Computed values

Within r2SCAN+U, LiFeNbO4 (Cm) is found to have a minimum of the donor d character at the valence band edge and the acceptor d character at the conduction band edge of 79 %.
Within r2SCAN+U, MnSnWO₆ (manganese tin tungsten oxide) (P4₂nm) is found to have a minimum of the donor d character at the valence band edge and the acceptor d character at the conduction band edge of 49 %.
Within r2SCAN+U, iron(II) molybdate (FeMoO₄) (I4̄m2) is found to have a minimum of the donor d character at the valence band edge and the acceptor d character at the conduction band edge of 41 %.
Within r2SCAN+U, lead manganese tungstate (Pb₂MnWO₆) (Fm3̄m) is found to have a minimum of the donor d character at the valence band edge and the acceptor d character at the conduction band edge of 52 %.
Within r2SCAN+U, LiMnNbO₄ (lithium manganese niobium oxide) (Imma) is found to have a minimum of the donor d character at the valence band edge and the acceptor d character at the conduction band edge of 44 %.
Within r2SCAN+U, Ba₂CoWO₆ (barium cobalt tungsten oxide) (Fm3̄m) is found to have a minimum of the donor d character at the valence band edge and the acceptor d character at the conduction band edge of 36 %.
Within r2SCAN+U, CoGeWO6 (P42nm) is found to have a minimum of the donor d character at the valence band edge and the acceptor d character at the conduction band edge of 57 %.
MnTaO3F (P21) was studied in r2SCAN+U, where its minimum of the donor d character at the valence band edge and the acceptor d character at the conduction band edge equals 58 %.
La₂MnVO₆ (lanthanum manganese vanadium oxide) (P2₁/c) was studied in r2SCAN+U, where its minimum of the donor d character at the valence band edge and the acceptor d character at the conduction band edge equals 38 %.
Within r2SCAN+U, K2MnWO5 (P4mm) is found to have a minimum of the donor d character at the valence band edge and the acceptor d character at the conduction band edge of 12 %.
Na2BaCoV2O8 (P-3) was studied in r2SCAN+U, where its minimum of the donor d character at the valence band edge and the acceptor d character at the conduction band edge equals 46 %.
MnVAsO₆ (P312) was studied in r2SCAN+U, where its minimum of the donor d character at the valence band edge and the acceptor d character at the conduction band edge equals 46 %.